When a vacuum-separated Hf0.5Zr0.5O2 (101) slab containing 7 cation layers and constructed from the monoclinic structure (space group P21/c) (Hf and Zr alternating from plane to plane, clean and uncapped) is calculated with r²SCAN+rVV10 (remark: not checked against measurements; the k-mesh can miss a band edge), the average bulk-based EA of the two surfaces is 2.02 eV. We ran HSE06 on r²SCAN+rVV10 geometries on a vacuum-separated HfO2 (001) slab containing 6 cation layers and constructed from the monoclinic structure (space group P21/c) (1 O removed per 26 Å² of each surface, with 2 F added in place of each) (remark: not checked against measurements; the k-mesh can miss a band edge) and found that its average bulk-based EA of the two surfaces is 2.78 eV.